Calculated properties

CaSi$_2$B$_2$O$_8$(1$\bar{1}$0) in P$\bar{1}$, terminated by 2 B over CaO$_4$, from the bulk band edges by DFT-r2SCAN → electron affinity -0.35 eV
K4ZnAs2 in R-3m, Zn on As's site, in the growth that favours it most by r²SCAN+rVV10 with HSE06 band edges → formation energy with Fermi level in mid gap 1.46 eV
Cd$_2$Au$_4$Sr(211) in I4/mmm, terminated by Au over Cd by DFT-r2SCAN → work function 3.86 eV
Hg3CdS4 in I-42m, Li on Hg's site, site 4d at 0 0.5 0.25 by DFT-HSE06 → transition level above valence band (+1/-1) 0.33 eV, transition level below conduction band (+1/-1) 0.49 eV
Au2(SeO3)2(SeO4) in Cmc21, interstitial Li, in equilibrium with the phases into which the crystal would decompose by r²SCAN+rVV10 with HSE06 band edges (remark: further charges may be stable) → formation energy with Fermi level at valence band top (charge +1) -1.24 eV
LuNi$_{0.5}$Cr$_{0.5}$O$_3$ in Pnma, disordered solid solution by r²SCAN+U → mixing energy 2.1 meV/atom, interaction parameter 0.042 eV per shared site, net spin moment 0.40 μB/atom, density 8.80 g/cm³, volume above Vegard's law 0.4 %
Mg$_4$Te$_3$S in Pmn2$_1$, vacancy on the tellurium sublattice (V$_\text{Te}$), 2a position (0, 0.16, 0.61), optimal growth conditions for forming this defect by r²SCAN+rVV10 with HSE06 band edges (remark: further charges may be stable) → formation energy with Fermi level in mid gap 1.54 eV
Ti2Ge3Si in Pmma, (001) surface, ending in Ge over Ti, pattern: 2 of 2 that end so by DFT-r2SCAN → work function 4.21 eV
EuCuP in P63/mmc, (0001) surface, ending in half a plane of Eu over CuP by DFT-r2SCAN → moment within spheres of topmost atoms (Eu) 6.88 μB
ZnTi$_3$C(111) in Pm$\bar{3}$m, terminated by a half layer of C over Ti$_3$Zn by DFT-r2SCAN → surface energy 2.72 J/m2
C$_{12}$H$_{12}$Br$_2$N$_2$Zn(01$\bar{1}$) in P$\bar{1}$, terminated by Br over H, H (out of 3 H), a half layer of C, C, ZnH (out of ZnCH$_2$), N, H, CBr, CH$_2$ (out of CH$_3$) and 2 C, from the bulk band edges by DFT-HSE06 → electron affinity 2.78 eV
Hf$_2$ON$_2$ in I4/mmm by DFT-r2SCAN → volume 17.3 Å³/atom
AlIn$_3$As$_4$ in P$\bar{4}$3m, tin incorporated on the indium sublattice (Sn$_\text{In}$) by DFT-HSE06 (remark: further charges may be stable) → transition level above valence band (+1/0) 1.03 eV, transition level below conduction band (+1/0) 0.00 eV
hafnia in Pca2$_1$, zirconium incorporated on the hafnium sublattice complexed with interstitial oxygen (Zr$_\text{Hf}$–O$_\text{i}$) by DFT-HSE06 (remark: the host may rearrange around Zr_Hf–O_i(+2); the host may rearrange around O_i(+2)) → binding energy (positive if they attract) (Zr_Hf(0) + O_i(+2) → Zr_Hf–O_i(+2)) -0.07 eV
diamond-cubic carbon, Cr$_\text{i}$ migration, neutral by DFT-HSE06 (remark: At the highest saddle the closed shell isn't the lowest electronic state) → migration barrier (in all three dimensions) 2.75 eV
parawollastonite (calcium metasilicate) in P2$_1$/c, interstitial hydrogen (H$_\text{i}$) by DFT-HSE06 → transition level above valence band (+1/-1) 4.59 eV, transition level below conduction band (+1/-1) 2.12 eV
GaHf$_2$C(0001) in R$\bar{3}$m, terminated by Ga over Hf by DFT-r2SCAN → work function 4.45 eV
C18H6Ca3O12 in R-3, (0001) surface, ending in Ca over 3 O by r²SCAN+rVV10 → computed gap at face 2.79 eV
Ba2InO3F in P4/nmm, (100) surface, ending in Ba2InO3F over Ba2InO3F, from the bulk band edges by DFT-r2SCAN → electron affinity 1.02 eV
Pd$_2$SrSi$_2$ in I4/mmm, neutral vacancy on the silicon sublattice (V$_\text{Si}$), Si-rich conditions by DFT-r2SCAN → unrelaxed formation energy 1.92 eV, change of net moment 0.0 μB
Sr2CrNbO6 in Fm-3m, (111) surface, ending in half a plane of Cr over SrO3, from the bulk band edges by DFT-HSE06 → ionization energy 4.74 eV
platinum(II) sulfide in P4$_2$/m, Pt/S site exchange, charge: 0 by DFT-r2SCAN → energy to exchange two nearby atoms 3.76 eV
BiMg$_5$Y$_6$(011) in Immm, terminated by a half layer of Bi over Y by DFT-r2SCAN → work function 3.13 eV
fluorite-type calcium fluoride, O$_\text{i}$ migration, neutral by RPA+ on HSE06's orbitals (remark: this method missed its lab check) → migration barrier (in all three dimensions) 0.57 eV